{"compound": "LiPrSiO4", "space_group": "I-4", "method": "DFT-r2SCAN", "remark": "4f moments left out", "magnetization M [μ_B/atom]": 0.00}
{"compound": "Sr2AlNbO6", "space_group": "Fm-3m", "system": "(311) surface", "method": "DFT-r2SCAN", "VBM depth below vacuum [eV]": 5.16}
{"compound": "Ba2ZnN2", "space_group": "I4/mmm", "method": "DFT-r2SCAN", "bulk modulus B [GPa]": 58}
{"compound": "TlYSe2", "space_group": "R-3m", "system": "neutral selenium vacancy, at the Se-rich extreme", "method": "DFT-r2SCAN", "ΔEf [eV]": 4.21}
{"compound": "BaAl2Ge2", "space_group": "Pnma", "method": "DFT-r2SCAN", "G [GPa]": 39, "elastic modulus (E) [GPa]": 95}
{"compound": "(10-13) VRu3Ir2 surface", "space_group": "P-62m", "method": "DFT-r2SCAN", "surface formation energy [J/m^2]": 3.09}
{"compound": "Sn2SiS4", "space_group": "P21/c", "method": "r2SCAN+rVV10", "atomic volume [Å³ per atom]": 24.9}
{"compound": "BaCuInS3", "space_group": "Cm", "method": "r2SCAN+rVV10", "G [GPa]": 18, "elastic modulus (E) [GPa]": 47}
{"compound": "Sr3VO5", "space_group": "P4/ncc", "method": "DFT-HSE06", "computed smallest valence-to-conduction band separation at the same k-point [eV]": 2.58}
{"compound": "RaAgAuGeS4", "space_group": "P21212", "method": "DFT-r2SCAN", "heat of formation [eV/atom]": -0.90}
{"compound": "(001) W2AlSi3 surface", "space_group": "P4mm", "method": "the study of adsorption in HSE06 (starting from r2SCAN's structures)", "HSE06 ΔE_ads(H) [eV]": -0.83, "HSE06 ΔE_ads(N) [eV]": -1.80, "HSE06 adsorption energy difference ΔE_H* − ΔE_N* [eV]": 0.97}
{"compound": "CeThO4", "space_group": "R-3m", "method": "DFT-PBEsol", "bulk modulus B [GPa]": 196}
{"compound": "(101) CoPtN surface", "space_group": "P4/mmm", "method": "DFT-r2SCAN", "surface formation energy [J/m^2]": 0.57}
{"compound": "Fe4Sn2B", "space_group": "I4/mcm", "method": "DFT-r2SCAN", "max. atomic moment [Bohr magnetons]": 2.57, "magnetisation μ0M [T]": 1.18, "absolute spin polarisation at the Fermi level [%]": 51, "energy gain of the FM state over the most stable alternative spin configuration [meV per magnetic atom]": 8}
{"compound": "Bi2Hf24Zr11Ge11O96", "space_group": "C2", "method": "DFT-r2SCAN", "density ρ [g cm⁻³]": 8.41, "energy relative to competing phases [meV/atom]": 27, "cohesive energy (E_coh) [eV/atom]": 6.92}
{"compound": "(10-10) Ba3La2Bi3 surface", "space_group": "P63/mcm", "method": "r2SCAN+rVV10", "surface formation energy [J/m^2]": 0.59}